Computed values

Within GGA-PBEsol, Ga2NbSbO8 (Cm) is found to have a cell length a of 12.43 Å, a lattice parameter b of 3.840 Å and a c lattice constant of 6.574 Å.
Within GGA-PBE, a gallium substitutional on germanium (Ga_{Ge}) (site 4 of 7) in ordered Ge0.7Si0.3 (#8) (1 of 21 replaced) is found to have a cell length a of 6.947 Å, a lattice parameter b of 4.012 Å, a c lattice constant of 16.53 Å, an average bond length at the dopant site (4 nearest neighbors) of 2.449 Å and a change in cell volume per atom of 0.085 %.
HfPt3Se4Te4 (#143) was studied in r²SCAN+D3(BJ), where its cell length a equals 7.687 Å.
ordered Sn0.2Si0.3Ge0.5 (#8) was studied in GGA-PBE, where its cell length a equals 13.64 Å, its lattice parameter b equals 4.121 Å, its c lattice constant equals 10.12 Å, its mass density equals 4.585 g/cm3, its mean nearest-neighbour distance equals 2.472 Å and its β angle of the conventional unit cell equals 119.3 deg.
MgB2 (#65) was studied in GGA-PBE, where its cell length a equals 3.074 Å, its lattice parameter b equals 5.326 Å, its c lattice constant equals 3.519 Å, its mass density equals 2.647 g/cm3, its mean nearest-neighbour distance equals 2.015 Å and its mean interatomic distance between magnesium and its 12 nearest neighbouring atoms equals 2.499 Å. Measurements on MgB2 (hexagonal, P6/mmm) find a density of 2.57 g/cm³ (298 K).
Te substituting for As in Al2PAs (P-4m2) (1 in 8) was studied in GGA-PBEsol, where its cell length a equals 3.947 Å, its c lattice constant equals 5.620 Å, its average bond length at the dopant site (4 nearest neighbors) equals 2.694 Å and its change in cell volume per atom equals 1.070 %.
Au2Cu5 (#12) was studied in GGA-PBEsol, where its cell length a equals 8.704 Å, its lattice parameter b equals 2.719 Å, its c lattice constant equals 7.778 Å, its mass density equals 12.86 g/cm3, its mean nearest-neighbour distance equals 2.548 Å and its β angle of the conventional unit cell equals 93.22 deg.
Mg2GaAl3O8 (#12) was studied in GGA-PBE, where its cell length a equals 10.00 Å, its lattice parameter b equals 5.758 Å and its c lattice constant equals 5.842 Å.
Within r²SCAN, L12 Cu3Au is found to have a cell length a of 3.737 Å. As measured, Cu3Au (Pm-3m) has a = 3.74 Å (ordered cubic).
Within rev-vdW-DF2, a tantalum substitutional on tungsten (Ta_{W}) in NbWSe2Te2 (#187) (1 of 4 replaced) is found to have a cell length a of 3.503 Å, a c lattice constant of 13.40 Å, an average bond length at the dopant site (6 nearest neighbors) of 2.793 Å and a change in cell volume per atom of 1.078 %.
A gallium substitutional on silicon (Ga_{Si}) (4-fold site) in γ-Si3N4 (1 of 12 replaced) was studied in GGA-PBE, where its cell length a equals 7.848 Å, its average bond length at the dopant site (4 nearest neighbors) equals 1.912 Å and its change in cell volume per atom equals 2.328 %.
AlSb (#36) (+0.5% biaxial strain in the (11-20) plane) was studied in GGA-PBEsol, where its cell length a equals 4.335 Å, its lattice parameter b equals 7.570 Å and its c lattice constant equals 7.196 Å.